Simulation summary

Q: What does v2-sregTM give for SrMg3Ag2 (P6/mmm)?
A: The calculated band gap is 0.00 eV.

Q: What does MS0 give for cubic CoCr6Rh (No. 200) (1/1 superlattice)?
A: The density of states within about 0.4 eV of the Fermi level is 0.794 states/eV per atom, the spin polarisation near the Fermi level is 18.54 % and the largest spin moment on one atom is 1.352 μB.

Task: estimate the OFR2 result for hexagonal BaCo3Pb2 (No. 191) (remark: doubtful).
Answer: spin polarisation near the Fermi level -30.64 % and largest spin moment on one atom 0.340 μB

Q: What does HLE16 give for PbSeS (P2/m) (1 + 1 superlattice)?
A: The median energy of the optical transitions is 4.466 eV.